Computed values

[r2SCAN+rVV10] OH-terminated amorphous SiO2 (4.1 OH nm⁻²), tetrakis(dimethylamido)hafnium adsorbed on a full inhibitor layer of butyl(dimethylamino)dimethylsilane (bound by SiMe2(nBu)(NMe2) + H* → SiC6H15* + C2H7N; 2.1 per nm²), 1.45 nm² cell (remark: not checked against measurements; one patch of a glass that a learned potential made; the slab has a lower form): molecular adsorption energy (negative if bound) = -0.83 eV